First-principles data

- pristine molybdenum (100) surface, recoil ejection of Mo from the surface, θ_kick = 25° (outward normal = 0°), random open azimuth, outermost Mo held to the surface by 9 Mo-Mo bonds, 0.79 nm² lateral cell, 0 K: r2SCAN mean length of its Mo-Mo bonds to the surface (before the kick) 2.92 Å, Bader charge of the kicked Mo (before the kick) -0.09 e, mean Bader charge of the Mo bonded to it (before the kick) -0.02 e
- CH3CH2CH2C adsorbed on Al/Cu-terminated η2-CuAl(001) (axes b < c < a): optB88-vdW//rev-vdW-DF2 (remark: the same calculation in rev-vdW-DF2 missed its lab check) formation energy (against CH4(g) and H2(g)) 3.13 eV
- monoclinic zirconia in P21/c, #14, Al-vacancy pair (Al_{Zr}–V_{O}), charge +2, spin 1/2, on the O site with 3 Zr at a mean 2.09 Å, about C1 symmetry, nucleus: O with 1 Al at 1.85 Å and 2 Zr at 2.09 to 2.20 Å, 2.38 Å from the atom with the most spin: HSE06 isotropic ¹⁷O hyperfine coupling a -34.3 MHz, axial ¹⁷O hyperfine coupling b (A∥ = a + 2b) -19.5 MHz, quadrupole coupling eQVzz/h of ¹⁷O -2.48 MHz, field-gradient asymmetry η 0.82, net spin on the atom (in its Voronoi cell) 0.115 electrons, net s spin on the atom (in its PAW sphere) 0.005 electrons
- amorphous SiO2 with 4.1 OH per nm², band of the Si-O stretch of OH bonded to Si (the lower in wavenumber of 2 such; 2 modes per cell) at the reacting site after the step O-H* + Si(nPr)(OMe)3 → O-Si(OMe)3* + C3H8, 1.5 nm² cell: PBEsol (remark: not checked against measurements; one small patch, and a learned potential made the glass; the product may have lower forms; rough, from few k-points) infrared intensity (per cell, summed over both in-plane directions) 720 km/mol
- β-Si3N4(0001) with NH2 at 6.0 × 10¹⁴ cm⁻² and NH at 6.0 × 10¹⁴ cm⁻², reaction Ta-N-H* + Ti(NMe2)4 → Ta-N-Ti(NMe2)3* + HNMe2 (next cycle's ligand exchange; following N-H* + TaCl5 → N-TaCl4* + HCl and then N-TaCl4* + NH3 → N-TaCl3(NH2)* + HCl and then N-TaCl3(NH2)* + NH3 → N-TaCl2(NH2)2* + HCl and then N-TaCl2(NH2)2* + NH3 → N-TaCl(NH2)3* + HCl and then N-TaCl(NH2)3* + NH3 → N-Ta(NH2)4* + HCl; the grafted Ta is bonded to one NH of the surface), in-plane supercell area of 1.50 nm²: RPBE//r2SCAN+rVV10 (remark: r2SCAN+rVV10 missed its lab check on barriers; a lower path may exist; other bonds change too) activation barrier (largest rise from a minimum to a saddle) 1.25 eV, transition-state energy (relative to the separated reactants) 1.79 eV, reverse barrier (from the adsorbed products) 0.56 eV, overall barrier (largest rise from any state to a later one, desorption included) 1.79 eV
- heavily selenium-doped InN (P63mc, 6.25% of the nitrogen replaced, 2.0×10²¹ dopant atoms/cm³), non-SOC calculation, ordered array of neutral impurities, host at its undoped r2SCAN lattice constants: TASK on r2SCAN geometries (remark: not checked against measurements) band velocity relative to the undoped band's (corrected for the array's band folding, at the Fermi surface) 0.99, spectral weight kept by the unfolded band (at the Fermi surface) 87 %, share of the band on Se (at the Fermi surface) 1.5 %, share of the band on the replaced atom before doping (at the Fermi surface) 3.9 %
- bare tetragonal SrTiO3(001), SrO-ended, ordered monolayer of C6H6O (R-OH → RO* + H*, R = phenyl, H* on a surface anion): rev-vdW-DF2 (remark: not checked against measurements; a small difference, which magnifies errors) reaction energy per added molecule (on going from 2.20 to 3.30 per nm², negative if favourable) -1.5 eV, reaction energy per added molecule (on going from 3.30 to 4.95 per nm², negative if favourable) -1.2 eV
- NiSi in Pnma, randomly placed W atoms on Ni sites, 12.0 per 100 lattice sites, or 24% of the Ni sites: r2SCAN on PBEsol geometries (remark: a cell changed shape, which a film might not allow) density of states at the Fermi level 0.36 states/(eV atom)
- gallium antimonide (GaSb), substitutional Si on the Ga site, charge state +1: PBEsol (partly with r2SCAN force constants) + T-matrix (remark: not checked against measurements; the defect's scattering is probably a little low; a charged defect's resonance can depend on the cell's size; the host's gap nearly or wholly closes in this functional) lowest resonant phonon-scattering frequency (sharp or broad, from the scattering phase shifts) 2.4 THz
- indium gallium zinc oxide (ZnInGaO4) in R3m, #160, substitutional Be on the Ga site, ordered structure, charge state +1, phonon-carrier scattering neglected, defect concentration 1×10²⁰ cm⁻³, directionally averaged: HSE06 (partly with r2SCAN force constants) + T-matrix and Boltzmann transport (remark: the same calculation in r2SCAN missed its lab check on dopants that give free carriers; the defect's scattering is probably a little low; the real, disordered material conducts heat much less well) lattice thermal conductivity at 200 K 28.9 W/(m K), lattice thermal conductivity at 400 K 13.7 W/(m K), lattice thermal conductivity at 600 K 9.11 W/(m K)
- niobium phosphide (NbP) in I41md, #109, suspended (100)-oriented film, 0.67 nm in thickness,, slab of 4 atomic layers, ordered H adlayer (2.6 atoms/nm²) on the top surface, 300 K, transport along [001]: PBEsol + non-self-consistent spin-orbit coupling on rescaled r2SCAN geometries (remark: not checked against measurements) ballistic conductance per width (Fermi level shifted by -0.2 eV) 1.03 G₀/nm, ballistic conductance per width (Fermi level shifted by -0.1 eV) 1.76 G₀/nm, ballistic conductance per width (Fermi level shifted by +0.1 eV) 2.75 G₀/nm, ballistic conductance per width (Fermi level shifted by +0.2 eV) 1.82 G₀/nm
- gas-phase dissociative electron attachment e⁻ + GeMe3(dmp) → GeMe3⁻ + dmp, dmp: 3-dimethylaminopropyl: ωB97M-V//ωB97X-D3(BJ) (remark: not checked against measurements) thermochemical threshold energy at 0 K 2.12 eV
- Sn_5 cluster on W(110) with a 1/2 ML (2×1) O overlayer in threefold hollows, best structure from the search, no reaction with the substrate: PBEsol (remark: the same calculation in r2SCAN+rVV10 missed its lab check; a larger cell may hold a lower, longer shape; the flat form isn't level) energy to detach one atom as an isolated adatom 0.14 eV
- SiBr3Cl adsorbed on Si-terminated HfSi(210) (axes b < c < a): r2SCAN+rVV10//rev-vdW-DF2 (remark: the same calculation in rev-vdW-DF2 missed its lab check on binding energies) harmonic free energy of adsorption at 10 Pa (200 °C) 0.43 eV, harmonic free energy of adsorption at 10 Pa (300 °C) 0.69 eV, harmonic free energy of adsorption at 10 Pa (400 °C) 0.94 eV
- HCOOH* dissociation to HCOO* + H* on CO/Ru(10-15) with 8.9 CO species/nm², in-plane cell area 1.35 nm²: harmonic transition-state theory on rev-vdW-DF2 (remark: this method missed its lab check on clean surfaces' barriers; the search may have missed a lower arrangement of the layer; any barrier to entering the layer is left out) log10 of the reaction probability per collision from the gas (300 °C, if the layer doesn't block it) -0.5
- Al4Sb3As in P-43m, #215, substitutional I on the Sb site, ordered alloy: HSE06 (remark: spin-orbit coupling matters here, and is left out; a charge may not be stable) transition level above valence band (+2/+1) 1.17 eV, transition level below conduction band (+2/+1) 0.26 eV, transition level above valence band (+1/0) 1.19 eV, transition level below conduction band (+1/0) 0.24 eV
- amorphous In-Ga-Zn-O (In:Ga:Zn = 1:4:1), O atom (neighbours Ga at 1.83 Å (which has 4 O), Ga at 1.97 Å (5 O), In at 2.16 Å (5 O); 3.82 Å from the defect) at an O vacancy (charge 0; the missing O was bonded to 1 Ga and 2 Zn; nearest metals Zn at 1.5 Å, Ga at 1.7 Å, Zn at 1.9 Å, Ga at 3.2 Å and In at 3.6 Å), broadening of 1 eV, energy axis shifted so the ZnO peak matches experiment: r2SCAN with half a core hole (remark: not checked against measurements; a learned potential made the glass; includes a lasting rearrangement of the glass) peak cross-section of the O K-edge absorption (1st of 2 peaks) 1.16 Mb, peak cross-section of the O K-edge absorption (2nd of 2 peaks) 1.04 Mb
- 4H-silicon carbide, Be-Ga pair (Be_{Si}–Ga_{Si}), 4H structure, charge state -1, at the silicon site coordinated by 4 carbon atoms at 1.89 to 1.90 Å: r2SCAN (remark: such values missed their lab check; the ground state's spin is unsure) initial-state C 1s binding-energy shift from the perfect crystal (one atom 3.3 Å from the defect's centre) -0.27 eV, initial-state Si 2p binding-energy shift from the perfect crystal (mean over 2 atoms 3.4 Å from the defect's centre) -0.57 eV, initial-state C 1s binding-energy shift from the perfect crystal (one atom 3.4 Å from the defect's centre) 0.39 eV, initial-state Si 2p binding-energy shift from the perfect crystal (one atom 4.0 Å from the defect's centre, the lower in value of 2 sorts there) -0.54 eV, initial-state Si 2p binding-energy shift from the perfect crystal (one atom 4.0 Å from the defect's centre, the higher in value of 2 sorts there) -0.42 eV
- WF6 on hydroxyl-covered α-Al2O3 (1-102) with μ1-OH and bridging OH densities of 4.1 and 4.1 nm⁻², respectively, associative (non-dissociative) adsorption at 0.82 nm⁻²: r2SCAN+rVV10 (remark: a bond of the surface opens) shortest bond from adsorbate F to surface Al 1.85 Å, shortest bond from adsorbate W to surface O 1.85 Å, largest change in W-F bond length on adsorption 0.274 Å
- amorphous In-Ga-Zn-O (In:Ga:Zn = 4:1:1), Zn atom (neighbours O at 1.88, 1.90 and 2.05 Å; nearest metal In at 2.90 Å; 1.92 Å from the defect) at an O vacancy with one H 3.5 Å away (charge 0; as H on metal; the missing O was bonded to 2 In, 1 Ga and 1 Zn; the metals nearest to the vacant site are Zn at 1.9 Å, In at 1.9 Å, Zn at 2.7 Å, In at 2.7 Å and In at 3.5 Å): r2SCAN (remark: a learned potential made the glass; it may ionize in a larger cell; this form is never the stable one in HSE06) net s spin on the atom (in its PAW sphere) 0.046 electrons, net p spin on the atom (in its PAW sphere) 0.050 electrons, net d spin on the atom (in its PAW sphere) 0.008 electrons
- a-InGaZnO (In:Ga:Zn = 4:2:3) with one O atom replaced by Cl, O site, pre-defect bonds to In of 2.05/2.10/2.11 Å, EF = EC, vs. ½Cl2 and ½O2: r2SCAN (remark: a learned potential made the glass; not checked against measurements; one site in one model; includes a lasting rearrangement of the glass) formation energy (charge +1) 1.05 eV
- Al3Hf in I4/mmm, #139, tetragonal D0_22-ordered, space group I4/mmm (No. 139): r2SCAN (remark: not checked against measurements) bulk ballistic conductance per area at 300 K (along [110]) 0.465 ×10¹⁵ S/m²
- TaN in P-6m2, P trapped at a vacancy of N, P next to 6 Ta and 8 N: r2SCAN (remark: not checked against measurements; the small cell strains the interstitial, raising its energy) binding energy of interstitial P to the vacancy (positive if they attract, without zero-point energy) 9.11 eV, binding energy of interstitial P to the vacancy (positive if they attract, with zero-point energy) 9.10 eV
- C vacancy near the Al2O3/4H-SiC(0001) interface, in 4H-SiC at a depth of 1.4 Å from its Si-face (0001) interface with Al2O3 (no. 1), 4 Si in the site's first shell: TASK (remark: one site in one model; the defect moves or rebonds away from this site; the same calculation in HSE06 missed its lab check) transition level above valence band of 4H-SiC (+2/0) 1.51 eV
- interstitial hydrogen close to the interface between Si3N4 and GaN(1-100), distance to interface 2 = 0.8 Å, in a-Si3N4, CN(N) = 1 at q = +1, CN(Ga) = 1 and CN(Si) = 1 at q = -1: HISS (remark: one site in one model; one charge is only metastable; the same calculation in HSE06 missed its lab check) transition level above valence band of GaN (+1/0) 5.45 eV
- aluminum nitride (AlN), substitutional Na on the Al site, μ_tot(q = 0) = 2 μB, μ_tot(q = -1) = 1 μB, q = -1 in a metastable atomic configuration: r2SCAN mass-weighted displacement ΔQ between the charge states (0/-1) 0.94 amu^½ Å, largest displacement of an atom between the charge states (0/-1) 0.09 Å
- hydroxylated anatase TiO2(001) slab with 4.7 terminally bound OH per nm² of surface, C atom (bonded to 3 H and C; C-C 1.49 Å) of intact adsorbed acetylacetone (enol), surface coverage 0.78 nm⁻²: HSE06 ΔSCF on r2SCAN+rVV10 geometries (remark: not checked against measurements; the real surface's full reconstruction is left out) core-level C 1s binding-energy shift (relative to C bonded to 3 H and C in gaseous Hacac, 1.50 Å from its heavy neighbour) -0.41 eV
- amorphous InGaO_x (In/Ga = 2/1), O atom (neighbours Ga at 1.90 Å (which has 5 O), Ga at 1.98 Å (6 O), In at 2.25 Å (6 O), In at 2.29 Å (6 O)), quenched sample no. 2, free of defects, convolved with a 1 eV broadening function, energies calibrated on the observed peak of ZnO: r2SCAN with half a core hole (remark: not checked against measurements; a learned potential made the glass) peak cross-section of the O K-edge absorption (1st of 2 peaks) 1.13 Mb, peak cross-section of the O K-edge absorption (2nd of 2 peaks) 1.08 Mb
- amorphous In-Zn oxide (In:Zn = 1:5), O atom (bonded to 4 Zn; 3.95 Å from the defect) at interstitial H (charge +1; as a hydroxyl; nearest metals Zn at 2.4 Å, Zn at 2.4 Å, Zn at 2.6 Å, Zn at 2.6 Å and In at 2.7 Å): LAK on r2SCAN geometries (remark: such values missed their lab check; a learned potential made the glass) quadrupole coupling C_Q of ¹⁷O -2.87 MHz
- stibnite (antimony trisulfide), substitutional C on the Sb site, at the 4c position, 5 × S at ⟨d⟩ = 2.70 Å, Δμ = 0 for every species exchanged, relative to its elemental phase: HSE06 (remark: not checked against measurements) formation energy with Fermi level in mid gap 2.68 eV, most stable charge with Fermi level in mid gap 1 e, formation energy with Fermi level at valence band top (charge +1) 1.76 eV, formation energy with Fermi level at valence band top (charge 0) 3.14 eV, formation energy with Fermi level at valence band top (charge -1) 4.71 eV
- amorphous In-Ga-Zn-O (In:Ga:Zn = 10:1:1), O atom (neighbours In at 2.10 Å (which has 4 O), In at 2.11 Å (6 O), In at 2.12 Å (5 O), Zn at 2.49 Å (5 O); 3.54 Å from the defect) at an O vacancy holding one H (charge 0; as H on metal; the missing O was bonded to 2 In and 1 Ga; nearest metals In at 2.1 Å, Ga at 2.2 Å, In at 2.4 Å, Zn at 3.8 Å and In at 3.9 Å): r2SCAN (remark: not checked against measurements; a learned potential made the glass; it may ionize in a larger cell; this form is never the stable one in HSE06) isotropic ¹⁷O hyperfine coupling -46.3 MHz, principal ¹⁷O hyperfine value (smallest in size) -34.1 MHz, principal ¹⁷O hyperfine value (middle in size) -34.4 MHz, principal ¹⁷O hyperfine value (largest in size) -70.5 MHz
- Si–O bond-breaking reaction between H2O and the organosilicate low-k model compound Si(CH3)(OH)2-OSiH3 in the aqueous phase, no further explicit waters, etchant at 1 mol/L, associative path: DLPNO-CCSD(T)/CBS//B3LYP-D4 plus ωB97M-V/SMD solvation (remark: this method missed its lab check) Gibbs energy barrier at 25 °C (largest rise from the reactants or any minimum reached first) 159.6 kJ/mol, log10 of the Eyring rate per bond in s⁻¹ (25 °C, in pure water) -15.2